Within ωB97M-V//r2SCAN+rVV10 with a CCSD(T) cluster correction, the reaction Cl* + aniline → NHPh* + HCl on β-Si3N4(0001) with 6.0 Cl and 6.0 NH per nm² (1.50 nm² cell) (remark: r2SCAN+rVV10 missed its lab check on barriers) is found to have a transition-state energy referenced to the reactants at infinite separation of 1.30 eV.

Within harmonic transition-state theory on rev-vdW-DF2, the formation of adsorbed Cp and H from adsorbed cyclopentadiene on the CoSi2(111) slab terminated by silicon (remark: this method missed its lab check on barriers) is found to have a log₁₀ of the forward rate constant k_f (s⁻¹) at 200 °C of 5.6, a log₁₀ of the forward rate constant k_f (s⁻¹) at 300 °C of 7.3, a log₁₀ of the forward rate constant k_f (s⁻¹) at 400 °C of 8.5, a lg(k_rev/s⁻¹) at 300 °C, site-normalised, unit coverages of 6.3 and a log10 of the reactive sticking probability at 300 °C of -2.4.

The initial uptake of MoCl5 after the inhibitor trimethoxy(propyl)silane (100 Pa; a full layer wherever it stays) on H-Si(100) (2×1, singly terminated dimer atoms) relative to a-SiO2 at a surface OH coverage of 4.1 nm⁻² (precursor gas at 10 Pa) was studied in transition-state theory on rev-vdW-DF2//r2SCAN+rVV10 (no better than guessing on published processes) (remark: this method missed its lab check on sticking probabilities; first steps on ideal surfaces, not a film's selectivity; one patch of a glass that a learned potential made; the slab has a lower form; this approach missed its lab check on selectivity; uptake on SiO2 may be too low), where its log₁₀[r_uptake(H-terminated Si)/r_uptake(SiO2)] at 250 °C equals -2.9, its log₁₀[r_uptake(H-terminated Si)/r_uptake(SiO2)] at 400 °C equals -2.1 and its log₁₀[r_uptake(H-terminated Si)/r_uptake(SiO2)] at 550 °C equals -1.6.

Within hybrid DFT (HSE06), Va(B)-H(i) in zinc blende boron nitride (ground-state configuration in each charge state) (remark: it may have changed its form; not checked against measurements) is found to have an E_v-referenced -1/-2 charge-state transition energy at -2% biaxial strain in the (001) plane, most favourable orientation of 2.577 eV.

Within binary-encounter-Bethe (BEB) theory on Hartree-Fock orbitals with an ωB97M-V threshold, gaseous RuF (name: ruthenium monofluoride) (remark: not checked against measurements; its ionization threshold is unsure; Hartree-Fock's electronic state may differ from DFT's) is found to have a Maxwellian EII rate coefficient at kT_e = 2 eV of 3.1e-16 m³/s, a Maxwellian EII rate coefficient at kT_e = 3 eV of 2e-15 m³/s, a Maxwellian EII rate coefficient at kT_e = 5 eV of 1.1e-14 m³/s and a Maxwellian EII rate coefficient at kT_e = 10 eV of 5.2e-14 m³/s.

Within r2SCAN+rVV10, the removal of one surface atom as AlBr(g) on bare Al(110) following bromine adsorption, 6.7 × 10¹⁴ cm⁻² Br added (0.90 nm^2 surface supercell) (remark: not checked against measurements; an upper bound) is found to have an E_removal (easiest site found, any ligands from the surface) of 2.65 eV.

A freestanding 0.64 nm (001) film of titanium trialuminide in #139 (D022 structure, 3 atomic layers, both faces Al-terminated, 300 K, current along [010], by projection on atomic spheres) was studied in DFT (r2SCAN), where its relative contribution of atomic layer 1 from the top (aluminum) to the ballistic conductance equals 22.4 % and its relative contribution of atomic layer 2 from the top (aluminum and titanium) to the ballistic conductance equals 55.2 %.

Within ωB97M-V//ωB97X-D3(BJ), the TiO + I⁻ channel of DEA to gaseous TiOI (remark: not checked against measurements) is found to have a reaction threshold energy from thermochemistry at 0 K of 0.37 eV.